DFT-r2SCAN gives TiCoNiRh [Pmmm] a colour CIELAB (L*) of 85, a colour CIELAB (a*) of -1, a colour CIELAB (b*) of -1 and a colour CIELAB (C*) of 1.